Crystal  Space group  Theory  Result
LaCuGa2  Cmcm  r²SCAN  plasma frequency 2.98 eV; rms Fermi velocity 4.53 ×10⁵ m/s; resistivity times mean free path 28.5 ×10⁻¹⁶ Ω m²; lowest plasma frequency 2.70 eV; highest plasma frequency 3.24 eV; resistivity times mean free path along best axis 26.2 ×10⁻¹⁶ Ω m²
C16H26Co2O4P2  P-1  r²SCAN+rVV10  electron density of states mass 4.7 m_e; effective density of conduction states at 300 K 2.6e+20 per cm³; distance to the next conduction band 0.08 eV; hole mass 32 m_e; hole density of states mass 13 m_e; effective density of valence states at 300 K 1.2e+21 per cm³
Pr5Si3N9  Cmce  r²SCAN shifted to the HSE06 gap  refractive index at long wavelengths 2.54; electronic permittivity 6.44; refractive index at 589 nm 2.68; birefringence at long wavelengths 0.081; birefringence at 589 nm 0.109; onset of direct absorption at 1 per μm 3.01 eV
C11H19Cl2NO3RuS2  P-1  r²SCAN+rVV10  formation energy -0.31 eV/atom
Mg2ScCSb  P4/mmm  r²SCAN  mean Bader charge (Sc) 1.65 e; mean Bader charge (Mg) 1.63 e; mean Bader charge (C) -2.77 e; mean Bader charge (Sb) -2.13 e
hexagonal TiBaS3  P63/mmc  r²SCAN  reflectance (450 nm) 25 %; reflectance (550 nm) 28 %; reflectance (633 nm) 33 %; reflectance (650 nm) 33 %
TaY3O7  C2221  r²SCAN shifted to the HSE06 gap  refractive index at 589 nm (along a) 2.04; refractive index at 589 nm (along b) 2.04; refractive index at 589 nm (along c) 1.98
HoB12  Fm-3m  r²SCAN  mean Bader charge (Ho) 1.80 e; mean Bader charge (B) -0.15 e